First-principles data

When an indium substitutional on gold in Sc₂AuAg₃ (P4mm, #99) (1 out of 4) is calculated with HSE12, the electronic density of states near the Fermi level (within about 0.4 eV) is 0.210 states/eV per atom. When a (001) film of Y3Ag8 (about 11 Å thick ({210} on the underlying cubic axes), with Cu for the outermost Ag) is calculated with DFT (PBEsol), the average nearest-neighbour interatomic distance is 2.719 Å, the z_max − z_min of the atomic positions is 8.280 Å and the substituent–host NN distance in the slab is 2.577 Å. We ran r2SCAN meta-GGA on a neutral vacant rhodium site in La₄Rh₃ (I4̄3d, #220) (supercell of 28 atoms, under rhodium-rich conditions) and found that its formation enthalpy is 1.23 eV. When a neutral cadmium-on-thorium antisite defect in ThCdNAs (R3̄m, #166) (pure-element reservoirs, 32-atom supercell) is calculated with DFT (PBEsol), the formation enthalpy is 7.02 eV. When a (110)-oriented surface of Sb₂Te₃ (antimony(III) telluride) (Fdd2, #43) (9.5 Å thick) is calculated with HSE06 hybrid DFT, the conduction band minimum below the vacuum level is 3.88 eV. We ran HSE06 hybrid DFT on Ba₂HfSe₄(100) surface (I4/mmm, #139) (10.2 Å thick) and found that its surface energy σ is 0.34 J/m². When HfZn2Ga2 (Cmcm) is calculated with HSE06 hybrid DFT, the electronic density of states near the Fermi level (within about 0.2 eV) is 0.262 states/eV per atom. When a neutral hydrogen interstitial defect in Al₃P₂As (P3m1, #156) (pure-element reservoirs, 24-atom supercell) is calculated with PBEsol+D3(BJ) (remark: doubtful: it includes the strain energy of another functional's geometry), the formation enthalpy is 1.72 eV. When HfTaGe (I4/mmm, #139) is calculated with r2SCAN meta-GGA, the electronic density of states near the Fermi level (within about 0.4 eV) is 0.415 states/eV per atom. When Bi₃Sb₅O₁₄ (P1, #1) is calculated with r2SCAN meta-GGA, the cell volume per atom is 15.4 Å^3/atom. When a bismuth substitutional on antimony (4-fold site) in BaPd₂Sb₂ (P4/nmm, #129) (1 out of 12) is calculated with DFT (PBEsol) (remark: doubtful: it relaxed to a cell whose proportions differ from the given one's by over 8%), the electronic density of states near the Fermi level (within about 0.4 eV) is 0.510 states/eV per atom. When AuIn(101̄0) surface (P6₃/mmc, #194) (11.2 Å thick) is calculated with HISS+SOC (remark: doubtful: it includes the strain energy of another functional's geometry), the surface energy σ is 0.69 J/m². When Ag₃Al(100) surface (C2/m, #12) (6.0 Å thick) is calculated with HSE06 hybrid DFT, the electronic density of states near the Fermi level (within about 0.2 eV) is 0.295 states/eV per atom. When Rb3NiO2 (P42/mnm) is calculated with BEEF-vdW, the maximum local spin moment is 0.772 μ_B. We ran r2SCAN meta-GGA on TaW₂Re₄ (I4mm, #107) and found that its cell volume per atom is 15.6 Å^3/atom. We ran r2SCAN meta-GGA on a nitrogen substitutional on phosphorus in chalcopyrite zinc tin phosphide (I4̄2d, #122) (1 out of 16) and found that its lattice parameter along the a axis is 5.605 Å, its length of lattice vector c is 11.16 Å, its mean dopant-site bond length (CN = 4) is 2.138 Å and its lattice volume change on a per-atom basis is -3.073 %. When HfTiWGe₆ (P2, #3) is calculated with r2SCAN meta-GGA, the electronic density of states near the Fermi level (within about 0.4 eV) is 0.298 states/eV per atom. When a selenium substitutional on nitrogen in Li₈N₂Te (I4₁md, #109) (1 out of 8) is calculated with SevenNet-0 (machine-learned potential), the substitution energy E_sub is -1.44 eV. We ran HSE06 hybrid DFT on a neutral antimony-on-gallium antisite defect (site 5 of 5) in InGa₅P₃Sb₃ (P1, #1) (pure-element reservoirs, 24-atom supercell) (remark: doubtful: it includes the strain energy of another functional's geometry) and found that its formation enthalpy is 2.33 eV. We ran r2SCAN meta-GGA on a tin substitutional on gallium in GaAl₃As₂Sb₂ (P4̄m2, #115) (1 out of 4) and found that its lattice parameter along the a axis is 4.218 Å, its length of lattice vector c is 11.85 Å, its mean dopant-site bond length (CN = 4) is 2.820 Å and its lattice volume change on a per-atom basis is 1.824 %. We ran DFT (PBEsol) on Pt5PdCu6 (P2/m) (remark: without LO-TO splitting) and found that its maximum zone-center phonon frequency (no LO-TO splitting) is 242 cm⁻¹. When AgMnSnSe4 (Imma) is calculated with PBEsol+DMFT, the largest local d moment surviving at long times in the paramagnet is 3.239 μ_B and the max. instantaneous d moment is 3.477 μ_B. We ran r2SCAN meta-GGA on CrRh7 (Fm-3m) and found that its electronic density of states near the Fermi level (within about 0.4 eV) is 1.100 states/eV per atom, its spin polarization near EF is 15.49 % and its maximum local spin moment is 3.001 μ_B. We ran DFT (PBEsol) on Nb₃VCu₈ (C2/m, #12) (remark: doubtful: it relaxed to a cell whose proportions differ from the given one's by over 8%) and found that its cell volume per atom is 13.1 Å^3/atom.